First-principles data

Crystal & Symmetry & Functional & Result \\
\hline
orthorhombic TiRuSi & Ima2, No. 46 & DFT-r2SCAN & ΔE$_f$ -0.92 eV per atom \\
monoclinic Pd$_5$Cu$_2$ & C2/c, No. 15 & DFT-r2SCAN & copper electric field gradient (V$_{zz}$) -0.60 ×10²¹ V/m²; η of the EFG at Cu 0.44; magnitude of C$_Q$(Cu) 3.18 MHz; highest Cu NQR frequency 1.64 MHz \\
ZnGa3Al & P-1 & DFT-r2SCAN & DOS(E$_F$) 0.31 per eV per atom \\
tetragonal Ba$_3$Pd$_2$O$_7$ & I4/mmm, No. 139 & DFT-r2SCAN & K$_0$ 117 GPa \\
rhombohedral Sn$_5$O(PO$_4$)$_6$ & R-3, No. 148 & r2SCAN with spin–orbit coupling & SOC-induced valence-band spin splitting 0.00 meV; VB spin-splitting coefficient α 0.00 eV Å; conduction-band spin splitting 0.00 meV; coefficient α of the linear-in-k spin splitting in the conduction band 0.00 eV Å \\
orthorhombic Nb$_3$CrRu$_2$ & Cmmm, No. 65 & DFT-r2SCAN & occupation n_4d per Nb atom 4.1; occupied Nb 4d band center relative to the Fermi level -3.16 eV; occupation n_3d per Cr atom 5.2; occupied Cr 3d band center relative to the Fermi level -1.90 eV; occupation n_4d per Ru atom 7.2; occupied Ru 4d band center relative to the Fermi level -3.48 eV \\
trigonal TlScCr$_2$O$_8$ & P-3m1, No. 164 & DFT-r2SCAN & distance between the nearest chromium and oxygen atoms 1.60 Å; distance between the nearest scandium and oxygen atoms 2.08 Å; distance between the nearest thallium and oxygen atoms 2.96 Å \\
hexagonal CaLa$_2$Si$_6$ & P6/mmm, No. 191 & DFT-r2SCAN & average Bader volume per Ca atom 14.2 Å3; average Bader volume per La atom 22.5 Å3; average Bader volume per Si atom 22.2 Å3 \\